Calculated properties

When NaNbN2 (I41/amd) is calculated with r2SCAN meta-GGA, the average volume per atom is 11.1 Å^3/atom.